Calculated properties

| formula | system | method | remark | mean length of the stretching bonds [Å] | Cartesian force constant between the bond's two atoms (along the bond) [eV/Å²] |
|---|---|---|---|---|---|
| hydroxylated (101) face of α-cristobalite SiO2 with 4.9 OH nm⁻² present as single silanols | band of the Hf-O stretch of O bonded to Hf and Zn (mixed with the motion of the slab's own bonds; one mode per cell) at the reacting site after the step Zn-O-H* + Hf(NMe2)4 → Zn-O-Hf(NMe2)3* + HNMe2 (earlier: ZnMe2 binds at O-H and loses Me as CH4, then H2O replaces the grafted group's Me with OH, releasing CH4), simulation cell of 1.6 nm² | r²SCAN+rVV10 | the product may have lower forms | 1.898 | 26.8 |